Simulation summary

Compound & Symmetry & System & experiment & Method & Work function φ [eV] \\
\hline
Ni2GeSi & Pmm2 & (110) surface, 11.4 Å film & - & DFT-PBEsol & 4.62 \\
orthorhombic Ta$_2$NbCN$_2$ (010) & Amm2 & 4.6 Å film & - & DFT (LDA) & 4.40 \\
full-Heusler TiCo$_2$Sn (110) & - & 4.2 Å film & - & DFT-PBEsol & 4.17 \\
hexagonal WN$_2$ (tungsten dinitride) & P$\bar{6}$m2 & (11$\bar{2}$0) surface plane, 5.8 Å film & - & DFT-PBE & 3.42 \\
cubic Rb$_2$SbCl$_6$ (111) & Fm$\bar{3}$m & 5.8 Å film & - & r2SCAN+rVV10 & 5.21 \\
cubic AuIn$_2$ (110) & Fm$\bar{3}$m & 6.9 Å film & - & DFT-PBE & 3.99 \\
hcp metallic silver (0001) & P6$_3$/mmc & 14.4 Å film & Ag (Fm-3m): work function = 4.6 eV (approximate) & PW91 & 4.38 \\
monoclinic HfTiSe$_2$Te$_2$ & P2/m & two-dimensional (2D) nanosheet, 2 layers & - & r2SCAN+rVV10 & 5.06 \\